[HSE06] wurtzite AlN [P63mc], Hf on Al's site next to S on N's site, charge 0, spin 1, about C3v symmetry, nucleus: S with 3 Al at 2.19 Å and 1 Hf at 2.40 Å, part of the defect, 2.4 Å from the atom with the most spin (remark: the isotropic part lacks core polarization): smallest-magnitude principal value of the ³³S hyperfine tensor = -13.2 MHz, ³³S principal hyperfine coupling constant of intermediate magnitude = -13.2 MHz, largest-magnitude principal value of the ³³S hyperfine tensor = -15.0 MHz